Simulation summary

Q: What does GGA-PBEsol give for orthorhombic Hf5Ga in Cmmm, No. 65 (remark: without LO-TO splitting)?
A: The highest-frequency Γ mode without LO–TO splitting is 155 cm-1.

Task: estimate the HSE result for Cu substituting for Cd in wurtzite CdSe in P63mc (1 in 18).
Answer: calculated largest spacing between adjacent energy levels near the Fermi level 1.224 eV, calculated energy gap between occupied and unoccupied states 0.000 eV, total magnetization of the cell 0.991 μ_B and largest single-site spin moment (m_max) 0.258 μ_B
Experiment gives undoped CdSe (hexagonal, P63mc) a band gap of 1.8 eV.

Task: estimate the r2SCAN+D3(BJ) result for neutral Te on the Se site (site 4 of 6) in monoclinic ZrTiSe3Te in Pm, No. 6 (simulation box of 24 atoms).
Answer: density of electronic states g(E) within roughly 0.4 eV on either side of the Fermi level 0.289 states/eV per atom

Q: What does BEEF-vdW give for tetragonal Ti5MoCu2(100) in I4/mmm, No. 139 (slab thickness = 11.1 Å)?
A: The density of electronic states g(E) within roughly 0.2 eV on either side of the Fermi level is 1.512 states/eV per atom.

Task: estimate the r²SCAN result for trigonal ScAg3Zn8 in P3m1, No. 156.
Answer: calculated density 8.001 g/cm^3, nearest-neighbor distance averaged over all atoms 2.647 Å, average distance between Sc and its 16 nearest neighbours 3.009 Å and average distance between Ag and its 16 nearest neighbours 3.008 Å

Task: estimate the GGA-PBEsol result for a neutral O interstitial in BaPtBiO6 in P312 (27-atom cell, from the pure elements).
Answer: ΔEf 0.5 eV

Task: estimate the HSE result for CoPt2Ni4 in P-1.
Answer: calculated E_gap 0.0 eV

Task: estimate the vdW-DF-cx result for monoclinic Zr3Ti3Sn2 in Pm, No. 6 (remark: doubtful: it includes the strain energy of another functional's geometry).
Answer: ΔEf -0.3 eV atom⁻¹

Task: estimate the r²SCAN result for the (001) surface of V5Al2 in C2/m (6.6 Å film).
Answer: density of electronic states g(E) within roughly 0.2 eV on either side of the Fermi level 1.145 states/eV per atom

Task: estimate the HSE result for Ti3AlN2 MAX phase.
Answer: density of electronic states g(E) within roughly 0.4 eV on either side of the Fermi level 0.359 states/eV per atom

Task: estimate the HSE result for tetragonal CuSn4(101) in P4/nbm, No. 125 (slab thickness = 6.4 Å).
Answer: work function Φ 4.2 eV

Q: What does r2SCAN+rVV10 give for Ag2HfCl6 in P-31m?
A: The ΔEf is -1.5 eV atom⁻¹.

Task: estimate the r²SCAN result for orthorhombic La3Cu in Pnma, No. 62.
Answer: density of electronic states g(E) within roughly 0.4 eV on either side of the Fermi level 1.174 states/eV per atom

Q: What does SCAN+rVV10 give for an Al substitutional on In in orthorhombic InGaSb2 in Pmc2_1, No. 26 (on 1 of 8 sublattice sites) (remark: doubtful: it includes the strain energy of another functional's geometry)?
A: The ΔE_sub is -0.1 eV.

Q: What does LDA give for cubic Ti2NbIn(110) in Fm-3m, No. 225 (slab thickness = 9.2 Å)?
A: The density of electronic states g(E) within roughly 0.2 eV on either side of the Fermi level is 1.258 states/eV per atom.

Task: estimate the HISS result for tetragonal Co3Pt4Cu(110) in P4/mmm, No. 123 (slab thickness = 3.8 Å) (remark: doubtful: the cells may be in different spin or electronic states, so their differences needn't come from the stated change).
Answer: work function Φ 5.1 eV

Task: estimate the HISS+SOC result for tetragonal Cs2CuAuBr6(100) in I4/mmm, No. 139 (slab thickness = 7.5 Å).
Answer: electron affinity χ 4.8 eV

Task: estimate the GGA-PBEsol result for a neutral Pd-on-Co antisite (next to 11 Co and 1 Pd) in Co8Pd in I4/mmm (27-atom cell).
Answer: density of electronic states g(E) within roughly 0.4 eV on either side of the Fermi level 1.062 states/eV per atom, spin polarization near the Fermi level -61.09 % and largest single-site spin moment (m_max) 1.740 μ_B

Task: estimate the GGA-PBEsol result for tetragonal Au8Sn in I4/mmm, No. 139.
Answer: V/N 18 Å³/atom

Q: What does LDA give for a Zn substitutional on Fe in rhombohedral Mg2Fe3P in R-3m, No. 166 (on 1 of 12 sublattice sites) (remark: not the ground state; doubtful: it includes the strain energy of another functional's geometry)?
A: The ΔE_sub is 0.3 eV.

Task: estimate the r2SCAN+D3(BJ) result for a sheet of Y2CBr2 in R-3m (1 layer) (remark: doubtful).
Answer: hole conductivity effective mass (directional harmonic mean) 0.809 m0

Task: estimate the r2SCAN+rVV10+SOC result for neutral interstitial Se in orthorhombic Cd4SSe3 in Amm2, No. 38 (32-atom cell, chemical potentials of the pure elements) (remark: doubtful: it includes the strain energy of another functional's geometry).
Answer: ΔEf 1.3 eV

Task: estimate the LDA result for Li2HfBr6 in P-31m (remark: doubtful: it includes the strain energy of another functional's geometry).
Answer: ΔEf -1.8 eV atom⁻¹

Q: What does r²SCAN give for PbSn2HgTe4 in Pmmm?
A: The lattice parameter a is 4.480 Å, the cell parameter along the b axis is 6.379 Å and the c-axis lattice parameter is 8.914 Å.

Task: estimate the r²SCAN result for trigonal TaNbN in P-3m1, No. 164.
Answer: lattice parameter a 3.097 Å and c-axis lattice parameter 9.750 Å

Task: estimate the r²SCAN result for an As substitutional on Te in orthorhombic Ag2CdSiSe2Te2 in Fmm2, No. 42 (on 1 of 8 sublattice sites).
Answer: calculated largest spacing between adjacent energy levels near the Fermi level 0.286 eV and calculated energy gap between occupied and unoccupied states 0.000 eV

Q: What does PET-OMat-S (machine-learned potential) give for Mg2Cd2S3Te in P3m1?
A: The elastic stiffness constant C44 is 15.26 GPa, the VRH Poisson's ratio is 0.349, the longitudinal acoustic velocity (polycrystalline average) is 4.190 km/s, the polycrystalline transverse sound velocity is 2.018 km/s and the Debye temperature from elastic wave velocities is 225.3 K.

Task: estimate the optB88-vdW result for a Zn substitutional on Ga in rhombohedral LaPt4CuGa2 in R-3m, No. 166 (on 1 of 8 sublattice sites).
Answer: density of electronic states g(E) within roughly 0.4 eV on either side of the Fermi level 0.418 states/eV per atom

Q: What does LDA give for cubic ReSeTe(110) in F-43m, No. 216 (slab thickness = 9.0 Å)?
A: The work function Φ is 5.1 eV.

Q: What does r²SCAN give for Zn substituting for Al in Cu7Al in Fm-3m (1 in 4)?
A: The density of electronic states g(E) within roughly 0.4 eV on either side of the Fermi level is 0.278 states/eV per atom.

Task: estimate the r²SCAN result for a Co substitutional on Nb in layered lithium niobite (5.56% Co doping).
Answer: total magnetization of the cell 4 μ_B and largest single-site spin moment (m_max) 2.485 μ_B

Q: What does HLE17 give for a Se substitutional on O in modified-fluorite ruthenium oxide (on 1 of 32 sublattice sites)?
A: The density of electronic states g(E) within roughly 0.4 eV on either side of the Fermi level is 0.597 states/eV per atom.